Simulation summary

lithium antimonide (Li3Sb) in #194, (11-20) facet, 9.1 Å film; PET-OMat-S (machine-learned potential); surface energy γ: 0.51 J/m2
(11-20)-oriented ordered Mg0.5Zn0.5O surface in #166, 7.5 Å film; PW91; surface energy γ: 2.02 J/m2